| crystal | system | method | remark | vapor mole fraction y$_{i}$ at P$_{sat}$ = 1 Torr |
|---|---|---|---|---|
| gaseous OsC10H17 in the saturated vapor over solid Os2(C5Me5)2H4 | molecular crystal in the P2/c structure, primitive cell of 2 formula units | PBE0-D4//rev-vdW-DF2 | the same calculation in rev-vdW-DF2 missed its lab check on differences between like compounds; melting and decomposition are ignored; this method overstates metal-organics' vapor pressures, on average over tenfold; a very soft mode may overstate the entropy and pressure | 3.7e-24 |